compound; symmetry; system; theory; remark; result
ZnAl2O4 spinel; Fd-3m, cubic; P_O, on 1 of 16 sublattice sites; HSE06 hybrid DFT; -; substitutional energy 8.93 eV
CaVB4; P6/mmm, hexagonal; -; PET-MAD-S 1.6 (machine-learned potential); -; lowest zone-center optical phonon frequency (negative if imaginary) 236.2 cm⁻¹
Sc4AsSbBi2; P2/m; Sn substituting for Bi (site 1 of 2), 1 in 8; DFT (PBEsol); -; DOS near E_F (about ±0.4 eV) 0.309 states/eV per atom
(100)-oriented Sc2Ti2Sn2O surface; I4/mmm, tetragonal; 10.3 Å thin film; DFT (PBEsol); -; E_vac − E_F 3.70 eV
(11-20)-oriented SrZrPI surface; R3m, rhombohedral; 4.0 Å thin film; v2-sregTM; -; E_vac − E_F 2.72 eV
(100)-oriented HfTiNiSi2 surface; I-4m2, tetragonal; 7.6 Å thin film; r2SCAN+rVV10; -; specific surface energy 1.97 J m⁻²
K2NbSnO6; Fm-3m; neutral Sn vacancy, 40-atom cell; r2SCAN meta-GGA; -; "mean outward relaxation of the nearest neighbours around the defect -0.375 Å; maximum atomic displacement in the host lattice 0.862 Å"
SrY2O4; Cmcm, orthorhombic; Ba_Sr, on 1 of 4 sublattice sites; optB86b-vdW; doubtful: it includes the strain energy of another functional's geometry; substitutional energy 0.41 eV
VSiTe; P4/nmm; -; r2SCAN+D3(BJ); -; "lattice parameter along the a axis 3.429 Å; c-axis length 9.575 Å"
In3Al3As4Sb2; Cm, monoclinic; V_As^{0} (site 4 of 4), cell size N_atoms = 36; AK13; -; "calculated largest energy gap near the Fermi level 0.337 eV; calculated gap between the highest occupied and lowest unoccupied levels 0.000 eV"
AgCd2InS4; Cm; Zn substituting for Cd (site 2 of 2), 1 in 8; DSH; -; "calculated largest energy gap near the Fermi level 1.739 eV; calculated gap between the highest occupied and lowest unoccupied levels 1.739 eV"
ZrScTi2Ni8Al4; I4/mmm, tetragonal; -; v2-sregTM; -; DOS near E_F (about ±0.4 eV) 0.706 states/eV per atom
(110)-oriented NbWMo surface; I4mm, tetragonal; 11.2 Å thin film; r2SCAN+SOC; -; specific surface energy 2.99 J m⁻²
CdHg2SeO6; P-1, triclinic; Cl_O (site 1 of 6), on 1 of 24 sublattice sites; HSE06 hybrid DFT; -; "calculated largest energy gap near the Fermi level 1.589 eV; calculated gap between the highest occupied and lowest unoccupied levels 1.589 eV; net spin magnetisation per cell 1 μB; maximum atom-resolved spin moment 0.202 μB"
Pt5Se9Te; P1; -; TASK; -; DOS near E_F (about ±0.4 eV) 0.211 states/eV per atom
HfZrPd4In2; P-6m2, hexagonal; V_Pd^{0} (next to 3 Hf, 3 In, 4 Pd and 1 Zr), cell size N_atoms = 32; DFT (PBEsol); -; DOS near E_F (about ±0.4 eV) 0.535 states/eV per atom
Cd4HgSeTe4; Imm2; (100) surface, 6.8 Å film; DFT (PBEsol); -; IP 5.25 eV
CaNiRuGe2; I-4m2, tetragonal; -; DFT-LDA; -; DOS near E_F (about ±0.4 eV) 0.458 states/eV per atom
MgLaRhSi2; I-4m2, tetragonal; -; DFT (PBEsol); -; ΔH_f -0.76 eV atom⁻¹
Zr2NbAu; P4/mmm, tetragonal; V_Nb^{0}, cell size N_atoms = 32; r2SCAN+D3(BJ)-ATM; -; DOS near E_F (about ±0.4 eV) 0.996 states/eV per atom
(100)-oriented AlB2PAs2 surface; Imm2, orthorhombic; 3.5 Å thin film; r2SCAN meta-GGA; -; "average distance from each atom to its closest neighbor 1.997 Å; z_max − z_min of the slab's atomic positions 2.068 Å; closest atom–atom distance 1.910 Å"
V3Ag2SbS6; P-62m; neutral V vacancy, 36-atom cell; r2SCAN meta-GGA; -; "mean outward relaxation of the nearest neighbours around the defect 0.029 Å; maximum atomic displacement in the host lattice 0.260 Å"
BaMgIn3; -; thin (100)-oriented layer, t ≈ 7 Å, outermost In atoms replaced with Tl; DFT-LDA; -; E_vac − E_F 3.51 eV
Cs2LuAgBr6; Fm-3m, cubic; V_Cs^{0}, cell size N_atoms = 30; optB88-vdW; doubtful: the moment doesn't fit the electron count, so bands are partly filled on this k-mesh; "net spin magnetisation per cell 0.629 μB; maximum atom-resolved spin moment 0.057 μB"
(101)-oriented YB2C2 surface; I4/mcm, tetragonal; 12.7 Å thin film; HSE06 hybrid DFT; -; DOS near E_F (about ±0.2 eV) 0.118 states/eV per atom
(001)-oriented Mg2IrZn2 surface; C2/c, monoclinic; 13.2 Å thin film; DFT (PBEsol); -; DOS near E_F (about ±0.2 eV) 0.272 states/eV per atom
Ca4RhAg3; R-3m, rhombohedral; V_Ag^{0} (next to 3 Ag, 8 Ca and 3 Rh), cell size N_atoms = 32; r2SCAN+D3(BJ)-ATM; -; DOS near E_F (about ±0.4 eV) 0.488 states/eV per atom
ScIn6GaN8; C2/m, monoclinic; Ga_In^{0} (site 2 of 3), 32-atom cell, μ_i = μ_i(pure element); OFR2; doubtful: it includes the strain energy of another functional's geometry; E_f -0.12 eV
(001)-oriented Ta10Nb surface; C2/m, monoclinic; 7.1 Å thin film; DFT (PBEsol); -; DOS near E_F (about ±0.2 eV) 1.006 states/eV per atom
chalcopyrite ZnSnP2; -; Co_Sn, on 1 of 8 sublattice sites; HSE12; -; "calculated gap between the highest occupied and lowest unoccupied levels 0.000 eV; net spin magnetisation per cell 1 μB; maximum atom-resolved spin moment 1.931 μB"
BaNi2Ge; R-3m, rhombohedral; Ag_Ni, on 1 of 16 sublattice sites; HSE06 hybrid DFT; -; DOS near E_F (about ±0.4 eV) 0.497 states/eV per atom
NbNi5; F-43m, cubic; -; r2SCAN+rVV10; -; DOS near E_F (about ±0.4 eV) 0.870 states/eV per atom